Computed values

* InGaAlP₃ [Imm2], -2% (001) biaxial strain: GFN1-xTB (tight binding) elastic strain energy 5.676 meV/atom, mean in-plane normal stress in the tension-positive convention -2.006 GPa
* GeSi₅ [C2/m], -2% strain applied along the [010] axis: GFN1-xTB (tight binding) elastic strain energy 3.401 meV/atom, uniaxial normal stress (compression negative) -2.478 GPa
* TiNb₃O₈ [Immm], -1% (001) biaxial strain: CHGNet 0.3.0 (machine-learned potential) elastic strain energy 2.255 meV/atom, mean in-plane normal stress in the tension-positive convention -3.282 GPa
* K₂NaCl₃ [P3̄m1], -2.4% (0001) biaxial strain: SevenNet-l3i5 (machine-learned potential) elastic strain energy 3.328 meV/atom, mean in-plane normal stress in the tension-positive convention -0.790 GPa